asymmetric 48.9° grain boundary (1 -4 0)/(-10 -2 7) (Σ51) in bcc Ta; r²SCAN + Landauer transport (remark: this method missed its lab check; a lower structure may exist; may depend on the cell's size; a form of nearly equal energy has another resistance); specific resistance 1.13 fΩ m²; mean electron reflection probability (incident from the (1 -4 0) grain) 66.8 %; mean electron reflection probability (incident from the (-10 -2 7) grain) 65.9 %; Landauer conductance per area 0.5852 ×10¹⁵ S/m²
wurtzite AlN (P63mc), 300 K, relaxation-time approximation; HSE06 (partly with r²SCAN force constants) + Boltzmann transport (3- and 4-phonon and isotope scattering); phonon mean free path (below which 10% of the heat is carried) 45 nm; phonon mean free path (below which 50% of the heat is carried) 280 nm; phonon mean free path (below which 90% of the heat is carried) 4700 nm
reaction Rh(acac)3* + O* → Rh(CH3C(O)CHC(CH2)O)(acac)2* + OH* on Rh(111) precovered with 5.1 O per nm², 1.57 nm² cell, acac: acetylacetonate; r²SCAN+rVV10//rev-vdW-DF2 (remark: the same calculation in rev-vdW-DF2 missed its lab check on clean surfaces' barriers; the slab's lower magnetic state isn't used; the clean surface's cell may differ in width); energy of the transition state less that on the clean surface, both relative to the gas 1.57 eV
gas-phase DEA reaction NiHCl + e⁻ → NiH⁻ + Cl; ωB97M-V//ωB97X-D3(BJ) (remark: not checked against measurements; a ground state's spin is unsure); thermochemical threshold energy at 0 K 3.04 eV
rock-salt ZrN(001) / bcc Mo(110) junction, bottom layer named first, 4:6 surface-cell coincidence, residual strain ≤ 1.5%, close-packed rows at 11° to those of the preceding crystal; PBEsol (remark: the same calculation in r2SCAN missed its lab check; an idealized interface); work of adhesion (between the lower ZrN and the upper Mo) 2.53 J/m²
adsorbed acacH (enol) on the bare Cu2O(111) surface, molecular adsorption, coverage 0.81 nm⁻²; r²SCAN+rVV10; adsorption energy (negative if bound) -1.45 eV
amorphous phase of In-Ga-Zn-O with 4:2:3 cation stoichiometry, O atom (bonded to 1 In and 2 Ga; 2.94 Å from the defect) at an O vacancy holding one H (charge -1; as H on metal; the missing O was bonded to 2 In and 2 Zn; nearest metals In at 2.1 Å, Zn at 2.2 Å, Zn at 2.3 Å, In at 2.4 Å and In at 2.8 Å); r2SCAN (remark: not checked against measurements; a learned potential made the glass; it may ionize in a larger cell; metals trap two of the electrons, and in HSE06 such forms are almost never as stable as charge +1; without the cell's charged background, about 0.2 eV higher per unit of positive charge; with the core hole its sign may differ); initial-state O 1s binding-energy shift (relative to its element's mean in the defect-free film) 0.36 eV; initial-state O 1s binding-energy shift (relative to the same atom without the defect) -0.01 eV
gaseous di-sec-butylamine (HNsBu2), C atom (bonded to 3 H and C; the 2nd highest in binding energy of 3 such), isolated molecule; PBEsol ΔSCF on r²SCAN+rVV10 geometries; core-level C 1s binding energy (from the vacuum level, calibrated to one measured line) 290.13 eV; core-level C 1s binding-energy shift (relative to C bonded to 4 H in gaseous CH4) -0.71 eV
NH* dissociation to H* and N* on the Al-terminated θ-CuAl2(001) surface; optB88-vdW//rev-vdW-DF2 (remark: the same calculation in rev-vdW-DF2 missed its lab check); activation barrier from the adsorbed reactant 1.76 eV
wurtzite GaN (P63mc), Ge on N's site, charge +1, spin 1, about C3v symmetry, nucleus: Ga with 4 N at 1.96 Å, 3.31 Å from the atom with the most spin; r²SCAN on HSE06 geometries; quadrupole coupling eQVzz/h of ⁶⁹Ga 1.06 MHz; net spin on the atom (in its Voronoi cell) -0.003 electrons
free pair of neutral sodium and argon atoms, lowest state found, E(AB) − E(A) − E(B); scalar-relativistic MP2 (remark: not checked against measurements); interaction energy (0.4 Å apart) 963.9 eV; interaction energy (0.45 Å apart) 732.2 eV; interaction energy (0.5 Å apart) 545.0 eV; interaction energy (0.6 Å apart) 306.8 eV; interaction energy (0.7 Å apart) 184.1 eV; interaction energy (0.8 Å apart) 118.0 eV
low quartz (silica), C_Si-N_O pair, charge 0, C1 symmetry, local vibrational mode: the 2nd highest of 4, mainly a stretch of O-C, in a phonon gap; HSE06 at r²SCAN's lattice (remark: its lab check passed, but had no case like this); harmonic wavenumber 1033 cm-1
addition channel of the gas-phase MoO2Br2 + HCHO reaction leading to Mo(HCOO)(OH)Br2; CCSD(T)//ωB97X-D3(BJ) (remark: not checked against measurements; its basis overbinds saddles with such heavy atoms, so the barrier is probably too low); transition-state enthalpy at 298 K (relative to the separated reactants, triplet path, step 2 of 2) 274.1 kJ/mol
MoOCl4 adsorbed on Mo(321) with an H precoverage of 10.8 nm⁻², 1.11 nm² of surface per periodic cell; RPBE//rev-vdW-DF2 (remark: the same calculation in rev-vdW-DF2 missed its lab check on clean surfaces; it may split as it lands); adsorption energy (negative if bound) -2.62 eV; change in adsorption energy from the clean surface (positive if weaker) 2.03 eV
stack of α-In2Se3-type In2S3 (fourfold side up), α-In2Se3-type In2S3 (fourfold side down) and α-In2Se3-type In2S3 (fourfold side down) (bottom to top) in AcBbA BaAcB AbBcA stacking, site order: bottom to top, uppercase = anion; rev-vdW-DF2 (remark: not checked against measurements; rough, as the gap is nearly or fully closed); mean electrostatic potential at layer 2's atoms minus layer 1's (from the bottom) 125.9 mV; mean electrostatic potential at layer 3's atoms minus layer 2's (from the bottom) -1149.6 mV
amorphous-phase Ga2O3, Ga atom (bonded to 4 O; 3.18 Å from the defect) at an O vacancy (charge +2; the missing O was bonded to 3 Ga; nearest metals Ga at 2.4 Å, Ga at 2.4 Å, Ga at 3.0 Å, Ga at 3.2 Å and Ga at 3.5 Å); HSE06 on r²SCAN geometries (remark: such values missed their lab check; a learned potential made the glass; includes a lasting rearrangement of the glass); quadrupole coupling C_Q of ⁷¹Ga 17.5 MHz